* SF4 adsorbed on bare NiAl(110), coverage 1.08 per nm², intact: r2SCAN+rVV10 (remark: at best metastable, as a reacted form is lower in r2SCAN+rVV10) closest-contact distance between adsorbate S and surface Ni atoms not bonded to each other 3.31 Å, largest-magnitude change in S-F bond length on adsorption (signed) 0.020 Å